Simulation summary

vdW-DF2 run on monoclinic RbCdInI4Br2 (space group #5), +0.75% biaxial strain in the (001) plane (remark: doubtful: it relaxed to a cell whose proportions differ from the given one's by over 8%) finished: strain energy = 0.356 meV per atom, mean in-plane stress σ_∥ (positive = tensile) = 0.189 GPa
GFN1-xTB (tight binding) run on monoclinic Ga2Al4P5As (space group #8), +1% biaxial strain in the (001) plane finished: strain energy = 1.575 meV per atom, mean in-plane stress σ_∥ (positive = tensile) = 1.138 GPa